Calculated properties

| Compound | Symmetry | Case | Theory | Remark | Result |
|---|---|---|---|---|---|
| MoCo2B4 | Immm | J ⟂ [100] within the (010) surface plane, single crystal, Fuchs-Sondheimer-type diffuse surfaces with p = 0 | r2SCAN + a Boltzmann size-effect model | not checked against measurements; its bulk resistivity comes from a calculation that missed its lab check | thin-film resistivity at 295 K (5 nm thick) 40.2 μΩ cm; thin-film resistivity at 295 K (10 nm thick) 28.2 μΩ cm; thin-film resistivity at 295 K (20 nm thick) 21.7 μΩ cm |
| Pd2In | Pnma | monocrystalline, zero surface specularity, mean over crystallographic orientations | PBEsol + a Boltzmann size-effect model | not checked against measurements; its bulk resistivity comes from a calculation that missed its lab check | thin-film resistivity at 295 K (5 nm thick) 30.3 μΩ cm; thin-film resistivity at 295 K (10 nm thick) 22.6 μΩ cm; thin-film resistivity at 295 K (20 nm thick) 18.4 μΩ cm; thin-film resistivity at 295 K (50 nm thick) 15.8 μΩ cm |
| LiIr3 | Imm2 | J ⟂ [100] within the (011) surface plane, single crystal, Fuchs-Sondheimer-type diffuse surfaces with p = 0 | r2SCAN + a Boltzmann size-effect model | not checked against measurements; its bulk resistivity comes from a calculation that missed its lab check | thin-film resistivity at 295 K (5 nm thick) 33.0 μΩ cm; thin-film resistivity at 295 K (10 nm thick) 27.0 μΩ cm; thin-film resistivity at 295 K (20 nm thick) 24.1 μΩ cm |
| Ni2AuSn4 | R-3m | (10-11) top surface, current in that plane and perpendicular to [-12-10], single crystal with fully diffuse surfaces | r2SCAN + a Boltzmann size-effect model | not checked against measurements; its bulk resistivity comes from a calculation that missed its lab check | thin-film resistivity at 295 K (5 nm thick) 52.8 μΩ cm; thin-film resistivity at 295 K (10 nm thick) 36.2 μΩ cm; thin-film resistivity at 295 K (20 nm thick) 27.0 μΩ cm |
| α-WB | I41/amd | monocrystalline, zero surface specularity, mean over crystallographic orientations | PBEsol + a Boltzmann size-effect model | not checked against measurements; its bulk resistivity comes from a calculation that missed its lab check | thin-film resistivity at 295 K (5 nm thick) 25.9 μΩ cm; thin-film resistivity at 295 K (10 nm thick) 20.7 μΩ cm; thin-film resistivity at 295 K (20 nm thick) 17.9 μΩ cm; thin-film resistivity at 295 K (50 nm thick) 16.4 μΩ cm |